1. second transition state in the aqueous cleavage of the Si-N bond of Si(NH2)2F-NHSiH3 (a cluster model of silicon nitride) by F⁻, 2 further explicit waters, etchant at 1 mol/L, associative path; at this point: 2 H transfers: ωB97M-V/SMD//B3LYP-D4 Wiberg bond index of the Si–N bond to the leaving group 0.72, IAO charge on the central Si atom 1.79 e, net atomic charge of the leaving N from IAO population analysis -1.19 e
2. third transition state in the aqueous cleavage of the Si-N bond of Si(NH2)2F-NHSiH3 (a cluster model of silicon nitride) by water (helped by F⁻), 3 further explicit waters, etchant at 1 mol/L, associative path; at this point: 2 H transfers: ωB97M-V/SMD//B3LYP-D4 Wiberg bond index of the Si–N bond to the leaving group 0.50, IAO charge on the central Si atom 1.81 e, net atomic charge of the leaving N from IAO population analysis -1.01 e
3. second intermediate along the H3PO4-mediated Si–N hydrolysis pathway of an aqueous Si(NH2)2F-NH2 cluster representing Si3N4, 3 further explicit waters, etchant at 1 mol/L, associative path; at this point: adduct: ωB97M-V/SMD//B3LYP-D4 Wiberg bond index of the Si–N bond to the leaving group 0.88, IAO charge on the central Si atom 1.83 e, net atomic charge of the leaving N from IAO population analysis -1.03 e, Si–O Wiberg index for the newly created bond 0.40
4. SiF3–NHSi(OH)3 in aqueous solution, starting species, no attack yet on the dash-marked bond: ωB97M-V/SMD//B3LYP-D4 Wiberg bond index of the Si–N bond to the leaving group 0.84, IAO charge on the central Si atom 2.09 e, net atomic charge of the leaving N from IAO population analysis -1.24 e, HOMO energy -10.990 eV, LUMO eigenvalue (state may have diffuse character) 0.519 eV
5. the fourth transition state in the aqueous cleavage of the Si-N bond of Si(NH2)2F-NHSiH3 (a cluster model of silicon nitride) by HF2⁻, 4 further explicit waters, etchant at 1 mol/L, associative path; at this point: H transfer: ωB97M-V/SMD//B3LYP-D4 Wiberg bond index of the Si–N bond to the leaving group 0.52, IAO charge on the central Si atom 1.85 e, net atomic charge of the leaving N from IAO population analysis -1.03 e
6. first transition state in the aqueous cleavage of the Si-N bond of Si(OSiH3)3-NHSiH3 (a cluster model of silicon oxynitride) by water (helped by H3PO4), 3 further explicit waters, etchant at 1 mol/L, associative path; at this point: Si-O forms: ωB97M-V/SMD//B3LYP-D4 Wiberg bond index of the Si–N bond to the leaving group 0.51, IAO charge on the central Si atom 1.88 e, net atomic charge of the leaving N from IAO population analysis -0.95 e, Wiberg bond order of the Si–O bond being formed 0.21
7. intermediate in the aqueous cleavage of the Si-N bond of Si(OH)3-NHSiH3 (a cluster model of silicon nitride) by HF, 3 further explicit waters, etchant at 1 mol/L, associative path; at this point: adduct: ωB97M-V/SMD//B3LYP-D4 Wiberg bond index of the Si–N bond to the leaving group 0.42, IAO charge on the central Si atom 1.91 e, net atomic charge of the leaving N from IAO population analysis -0.94 e, Si–F Wiberg index for the newly created bond 0.52
8. fourth transition state in the aqueous cleavage of the Si-N bond of Si(OSiH3)(NH2)2-NHSiH3 (a cluster model of silicon oxynitride) by HF, 3 further explicit waters, etchant at 1 mol/L, associative path; at this point: H transfer: ωB97M-V/SMD//B3LYP-D4 Wiberg bond index of the Si–N bond to the leaving group 0.41, IAO charge on the central Si atom 1.80 e, net atomic charge of the leaving N from IAO population analysis -0.92 e
9. the fourth transition state in the aqueous cleavage of the Si-N bond of Si(NH2)2F-NHSiH3 (a cluster model of silicon nitride) by H3PO4, 4 further explicit waters, etchant at 1 mol/L, associative path; at this point: H transfer: ωB97M-V/SMD//B3LYP-D4 Wiberg bond index of the Si–N bond to the leaving group 0.67, IAO charge on the central Si atom 1.80 e, net atomic charge of the leaving N from IAO population analysis -1.20 e
10. third intermediate in the aqueous cleavage of the Si-N bond of Si(NH2)3-NH2 (a cluster model of silicon nitride) by HF with H3PO4, 3 further explicit waters, etchant at 1 mol/L, its parts already together, associative path; at this point: adduct: ωB97M-V/SMD//B3LYP-D4 Wiberg bond index of the Si–N bond to the leaving group 0.44, IAO charge on the central Si atom 1.78 e, net atomic charge of the leaving N from IAO population analysis -0.76 e
11. fourth transition state in the aqueous cleavage of the Si-N bond of Si(NH2)2(OH)-NHSiH3 (a cluster model of silicon nitride) by water, 3 further explicit waters, in pure water, associative path; at this point: H transfer: ωB97M-V/SMD//B3LYP-D4 Wiberg bond index of the Si–N bond to the leaving group 0.38, IAO charge on the central Si atom 1.76 e, net atomic charge of the leaving N from IAO population analysis -0.94 e
12. the third transition state in the aqueous cleavage of the Si-N bond of Si(NH2)F2-NH2 (a cluster model of silicon nitride) by HF, 3 further explicit waters, etchant at 1 mol/L, associative path; at this point: 2 H transfers: ωB97M-V/SMD//B3LYP-D4 Wiberg bond index of the Si–N bond to the leaving group 0.66, IAO charge on the central Si atom 1.94 e, net atomic charge of the leaving N from IAO population analysis -0.94 e
13. second TS of H3PO4-promoted hydrolytic Si–N bond scission in aqueous Si(CH3)2(NH2)-NHSiH3 (a molecular model of SiCN), 3 further explicit waters, etchant at 1 mol/L, associative path; at this point: 2 H transfers: ωB97M-V/SMD//B3LYP-D4 Wiberg bond index of the Si–N bond to the leaving group 0.66, IAO charge on the central Si atom 1.57 e, net atomic charge of the leaving N from IAO population analysis -1.02 e
14. the third transition state in the aqueous cleavage of the Si-N bond of Si(NH2)3-NHSiH3 (a cluster model of silicon nitride) by HF, 3 further explicit waters, etchant at 1 mol/L, associative path; at this point: H transfer: ωB97M-V/SMD//B3LYP-D4 Wiberg bond index of the Si–N bond to the leaving group 0.41, IAO charge on the central Si atom 1.77 e, net atomic charge of the leaving N from IAO population analysis -0.95 e
15. sixth transition state in the aqueous cleavage of the Si-N bond of Si(NH2)2F-NHSiH3 (a cluster model of silicon nitride) by HF, 3 further explicit waters, etchant at 1 mol/L, associative path; at this point: Si-N breaks: ωB97M-V/SMD//B3LYP-D4 Wiberg bond index of the Si–N bond to the leaving group 0.13, IAO charge on the central Si atom 1.89 e, net atomic charge of the leaving N from IAO population analysis -0.99 e
16. the second transition state in the aqueous cleavage of the Si-N bond of Si(NH2)2(OH)-NHSiH3 (a cluster model of silicon nitride) by OH⁻, 1 further explicit water, etchant at 1 mol/L, associative path; at this point: Si-N breaks and 2 H transfers: ωB97M-V/SMD//B3LYP-D4 Wiberg bond index of the Si–N bond to the leaving group 0.41, IAO charge on the central Si atom 1.74 e, net atomic charge of the leaving N from IAO population analysis -1.05 e